{"formula": "monoclinic SrCoNpO₅", "sg": "No. 15", "xc": "r2SCAN+U", "V/N [Å³/atom]": 15.2}
{"formula": "C10H12F6O6", "sg": "P21/c", "xc": "r2SCAN+rVV10", "Bader volume averaged over C sites [Å3]": 6.0, "Bader volume averaged over H sites [Å3]": 5.4, "Bader volume averaged over O sites [Å3]": 15.2, "Bader volume averaged over F sites [Å3]": 14.5}
{"formula": "hexagonal CaLa₂Si₆", "sg": "No. 191", "xc": "r2SCAN", "Re(ε) at 633 nm": -11, "imaginary part of the dielectric function at 633 nm": 11}
{"formula": "Mn4Pd5Pt", "sg": "C2/m", "xc": "r2SCAN", "magnitude of the Mn spin magnetic moment with spin-orbit coupling [μ_B]": 4.12}
{"formula": "monoclinic Na₂(OH)Cl", "sg": "No. 11", "xc": "r2SCAN", "hole eff. mass (b direction) [m0]": 1.5, "a-axis hole effective mass [m0]": 26}
{"formula": "Sr4(CN2)N2", "sg": "Pnma", "xc": "HSE06", "calculated band gap [eV]": 2.14}
{"formula": "trigonal SrCrTeO₆", "sg": "No. 163", "xc": "r2SCAN", "bulk modulus [GPa]": 105}
{"formula": "Y2Rh3AuGe4", "sg": "P-4m2", "xc": "r2SCAN", "V/N [Å³/atom]": 18.0}
{"formula": "triclinic C₂₆H₃₀N₈NiS₄", "sg": "No. 2", "xc": "r2SCAN+rVV10", "energy above the convex hull [meV atom⁻¹]": 224, "cohesive energy (E_coh) [eV per atom]": 4.74, "D_calc [g/cm^3]": 1.52}
{"formula": "Sr2Mg12Al7", "sg": "P-3", "xc": "r2SCAN", "imaginary part of the dielectric constant due to interband transitions at 3 eV": 9.0, "imaginary part of the dielectric constant due to interband transitions at 5 eV": 1.7}
{"formula": "monoclinic Rb₂KIrF₆", "sg": "No. 12", "xc": "r2SCAN shifted to the HSE06 gap", "n_∞": 1.51, "optical dielectric constant": 2.27, "n at 589 nm": 1.52, "Δn(λ → ∞)": 0.003, "589 nm birefringence": 0.003, "ν_d": 80}
{"formula": "rhombohedral AgIn₂S₃Cl", "sg": "No. 166", "xc": "r2SCAN", "electric field gradient V_zz at Ag [×10²¹ V/m²]": 14.6, "EFG asymmetry (Ag)": 0.00, "electric field gradient V_zz at S [×10²¹ V/m²]": 1.50, "EFG asymmetry (S)": 0.94, "magnitude of C_Q(S) [MHz]": 2.52, "highest S NQR frequency [MHz]": 1.43}
{"formula": "monoclinic PbMnH₂Cl₈", "sg": "No. 12", "xc": "r2SCAN+U+rVV10 shifted to the HSE06 gap", "calculated offset of the absorption onset above the band gap [eV]": 0.02, "direct-transition absorption onset at α = 10 × 10⁴ cm⁻¹ [eV]": 2.59, "α at 589 nm (direct transitions only) [per μm]": 1.3, "ideal solar cell efficiency for a 0.5 μm thick absorber with direct absorption only [%]": 24.3}
{"formula": "NbSeS", "sg": "P-6m2", "xc": "r2SCAN+rVV10", "Nb 4d orbital occupancy per atom": 4.0, "Se 4p orbital occupancy per atom": 4.3, "occupied Se 4p band center relative to the Fermi level [eV]": -2.91, "S 3p orbital occupancy per atom": 4.4, "occupied S 3p band center relative to the Fermi level [eV]": -3.25}
{"formula": "orthorhombic NiPtGe₂", "sg": "No. 31", "xc": "r2SCAN", "avg. Im ε_inter for λ from 800 to 2500 nm": 27}
{"formula": "trigonal Sc₃Cu₄Ga₂", "sg": "No. 164", "xc": "r2SCAN", "Ga 4p orbital occupancy per atom": 3.0, "occupied Ga 4p band center relative to the Fermi level [eV]": -2.87}
{"formula": "Sr2MnIrO6", "sg": "I4/m", "xc": "r2SCAN+U", "electric field gradient V_zz at Sr [×10²¹ V/m²]": -5.16, "EFG asymmetry (Sr)": 0.00, "magnitude of C_Q(Sr) [MHz]": 38.0, "highest Sr NQR frequency [MHz]": 6.34, "electric field gradient V_zz at Mn [×10²¹ V/m²]": -1.42, "EFG asymmetry (Mn)": 0.00}
{"formula": "monoclinic KOsOF₄", "sg": "No. 12", "xc": "r2SCAN shifted to the HSE06 gap", "calculated offset of the absorption onset above the band gap [eV]": 0.06, "direct-transition absorption onset at α = 10 × 10⁴ cm⁻¹ [eV]": 2.72, "α at 589 nm (direct transitions only) [per μm]": 0.00, "ideal solar cell efficiency for a 0.5 μm thick absorber with direct absorption only [%]": 10.5}
{"formula": "tetragonal NaAgPdCl₆", "sg": "No. 102", "xc": "r2SCAN shifted to the HSE06 gap", "calculated offset of the absorption onset above the band gap [eV]": 0.03, "direct-transition absorption onset at α = 10 × 10⁴ cm⁻¹ [eV]": 1.37, "α at 589 nm (direct transitions only) [per μm]": 32, "ideal solar cell efficiency for a 0.5 μm thick absorber with direct absorption only [%]": 32.6}
{"formula": "Ce3NS3", "sg": "Pnma", "xc": "r2SCAN", "density of states at the Fermi level [per eV per atom]": 0.34}
{"formula": "triclinic Mg₂Al₄Si₅O₁₈", "sg": "No. 1", "expt.": "Mg2Al4Si5O18 (cordierite, Cccm): density 2.57 g/cm³", "xc": "r2SCAN", "energy above the convex hull [meV atom⁻¹]": 23, "cohesive energy (E_coh) [eV per atom]": 6.30, "D_calc [g/cm^3]": 2.50}
{"formula": "monoclinic NaSbBr₄", "sg": "No. 5", "xc": "r2SCAN+rVV10", "density of states effective mass of holes [m0]": 7.0, "effective DOS N_v (T = 300 K) [per cm³]": 4.6e+20, "energy separation ΔE to the next valence band [eV]": 0.62}
{"formula": "cubic MgPtGe", "sg": "No. 216", "xc": "r2SCAN", "N(E_F) with SOC [per eV per atom]": 0.43}
{"formula": "trigonal CsRbCeF₆", "sg": "No. 163", "xc": "r2SCAN shifted to the HSE06 gap", "direct-transition absorption onset at α = 1 × 10⁴ cm⁻¹ [eV]": 5.79, "calculated offset of the absorption onset above the band gap [eV]": 0.30, "direct-transition absorption onset at α = 10 × 10⁴ cm⁻¹ [eV]": 6.01, "α at 589 nm (direct transitions only) [per μm]": 0.00, "ideal solar cell efficiency for a 0.5 μm thick absorber with direct absorption only [%]": 0.0}